Calculated properties

When O-doped Σ3 (112)[1$\bar{1}$0] symmetric tilt grain boundary of fcc Cu (1 solute atom per 0.63 nm²) is calculated with RPBE (remark: the same calculation in r2SCAN missed its lab check), the segregation energy from an interstitial site in bulk Cu (negative if bound) (most stable site) is -0.66 eV.